{"compound": "AsGaIn₂Sb₂", "space_group": "I4̄m2, tetragonal", "method": "PBEsol", "remark": "without LO-TO splitting", "top zone-centre optical mode [cm-1]": 210}
{"compound": "CoNi2Zn3", "space_group": "P4/mmm", "method": "PET-OMat-S (machine-learned potential)", "remark": "without LO-TO splitting", "top zone-centre optical mode [cm-1]": 250}
{"compound": "C3Ge2Si", "space_group": "Imm2", "method": "r²SCAN", "remark": "without LO-TO splitting", "top zone-centre optical mode [cm-1]": 888}
{"compound": "K₂Li₂SSe", "space_group": "P4mm, tetragonal", "method": "PET-MAD-S 1.6 (machine-learned potential)", "remark": "without LO-TO splitting", "top zone-centre optical mode [cm-1]": 380}